Calculated properties

Task: estimate the r2SCAN result for Zr<sub>2</sub>Ni<sub>2</sub>Rh [P4/mbm, #127].
Answer: Zr 4d projected DOS at the Fermi level (states/eV per Zr atom) 1.01, Ni 3d projected DOS at the Fermi level (states/eV per Ni atom) 0.42 and Rh 4d projected DOS at the Fermi level (states/eV per Rh atom) 0.50